| Compound | System | Functional | Remark | Result |
|---|---|---|---|---|
| α-cristobalite SiO₂(101) with single silanols (one OH per surface Si) at 4.9 per nm² | reaction O-SiMe2Cl* + O3 → O-SiMeCl(OOOMe)* (oxidant's insertion; following O-H* + SiMe2Cl2 → O-SiMe2Cl* + HCl; the grafted Si is bonded to one O of the surface), cell cross-section 1.63 nm² parallel to the surface | rev-vdW-DF2//r2SCAN+rVV10 | not checked against measurements; one determinant describes ozone poorly | activation barrier (from the adsorbed state) 0.89 eV; transition-state energy (relative to the separated reactants) 0.82 eV; reverse barrier 3.37 eV; overall barrier (largest rise from any state to a later one) 0.89 eV |
| hydrogen-terminated silicon (111) with one Si-H bond per top-layer atom | etch step (*Si)SiH2F + H(g) → *Si• + SiH3F(g) (H• breaking the last Si-Si back bond), computational cell spanning 1.15 nm² in the surface plane | r2SCAN+rVV10 | this method missed its lab check on barriers; no saddle was found; semilocal DFT tends to lower or remove radicals' barriers | activation barrier (from the start of the path) 0.00 eV; overall barrier (largest rise from any state to a later one, desorption included) 0.21 eV |
| Ge(111) terminated by one H atom per outermost Ge atom | reaction Ge-H* + TiCl4 → Ge-TiCl3* + HCl (ligand exchange on a hydrogen-ended surface), cell cross-section 1.25 nm² parallel to the surface | HSE06-D3(BJ)//r2SCAN+rVV10 | not checked against measurements | activation barrier (from the adsorbed state) 1.57 eV; transition-state energy (relative to the separated reactants) 1.07 eV; reverse barrier (from the adsorbed products) 0.78 eV; overall barrier (largest rise from any state to a later one, desorption included) 1.57 eV |